Computed values

Calculations on the point defect Ge_Ir in iridium (Fm3̄m) with r2SCAN yield a relaxation volume (216-site supercell) of 0.3 Å³, a distance from the defect atom to the nearest Ir atom of 2.72 Å and a Bader charge of the Ge defect atom of 0.73 e.

With RPBE//rev-vdW-DF2, we obtain for Al adlayer on the W(110) surface (slab area 1.14 × 10⁻¹⁴ cm² per cell) (remark: not checked against measurements) a mean formation energy per adsorbate (0.9 per nm², against Al(s)) of -0.45 eV, a mean formation energy per adsorbate (8.8 per nm², against Al(s)) of -0.85 eV, a mean formation energy per adsorbate (10.5 per nm², against Al(s)) of -0.87 eV, a mean formation energy per adsorbate (12.3 per nm², against Al(s)) of -0.82 eV and a mean formation energy per adsorbate (14.1 per nm², against Al(s)) of -0.78 eV.